BEEF-vdW run on Ba2CoAgN in P4/mmm finished: bulk modulus B = 53 GPa
SevenNet-0 (machine-learned potential) run on Ti2Ir2Co2ZnAl in P-4m2 finished: atomic volume = 13.7 Å^3/atom
r2SCAN+D3(BJ) run on La2SnCl2 in R-3m finished: directionally averaged hole effective mass (harmonic mean) = 0.636 m_0
HSE06 run on CsAgSe in Cmcm finished: theoretical minimum direct energy gap = 2.717 eV
r2SCAN run on Nb4W5 in P-3m1 finished: ρ = 14.25 g/cm3, mean NN distance = 2.745 Å, a = 4.554 Å, lattice parameter c = 8.372 Å, ⟨dNN⟩ (Nb site, 14-fold coordination) = 2.976 Å
PET-MAD-S 1.6 (machine-learned potential) run on In5BAlP7 in R3m finished: min. optical phonon freq. at Γ (imag. as negative) = 32.80 cm^-1
BEEF-vdW run on K2NaBi in P63/mmc finished: shear modulus (VRH average) = 8.33 GPa, Young's modulus E in the Hill approximation = 20.40 GPa, C11 = 26.32 GPa, C12 = 8.14 GPa, C13 = 5.19 GPa, C33 = 22.47 GPa
r2SCAN run on Cu5SnSi in P4/mmm, -2% uniaxial strain along [110] finished: a = 3.960 Å, lattice parameter c = 6.177 Å, ρ = 7.969 g/cm3, mean NN distance = 2.451 Å, shortest Cu–neighbor distance in the first coordination shell = 2.360 Å, d_max from Cu to its first coordination shell = 3.088 Å
PBEsol run on Sr2Fe4GeP3 in Amm2 finished: ΔHf = -0.76 eV per atom
PET-MAD-S 1.6 (machine-learned potential) run on RbAuF6 in R-3m finished: atomic volume = 16.5 Å^3/atom
PET-OMat-S (machine-learned potential) run on La3Ag3Sb4 in I-43d finished: ΔHf = -0.79 eV per atom
MACE-MPA-0 (machine-learned potential) run on K5PdAgO2 in P4/mmm finished: ΔHf = -0.74 eV per atom
r2SCAN run on HfTi3N2 in P4mm, +0.75% uniaxial strain along [001] finished: a = 3.119 Å, lattice parameter c = 8.060 Å, ρ = 7.413 g/cm3, mean NN distance = 2.101 Å, shortest Ti–neighbor distance in the first coordination shell = 2.020 Å, d_max from Ti to its first coordination shell = 2.208 Å
r2SCAN+D3(BJ) run on Hf5S6Te4 in P3m1, (0001)-plane biaxial strain: +2.25% finished: atomic volume = 26.3 Å^3/atom
M08-SO run on Cs2SiH6 in Fm-3m, +2% strain applied along the [001] axis finished: theoretical minimum direct energy gap = 5.427 eV
SevenNet-l3i5 (machine-learned potential) run on Er2CuO4 in I4/mmm (remark: without LO-TO splitting) finished: ω_max(Γ) = 582 cm^-1